First-principles data

Au₃In₃Sn₂, thin film exposing the (110) face, about 10 Å thick ({110} on the underlying tetragonal axes), with Ag for the outermost In by HSE06 -> N(E) within ~0.2 eV of EF 0.273 states/eV per atom
LaSnSe [I4/mmm] by PBEsol -> formation enthalpy -1.38 eV atom⁻¹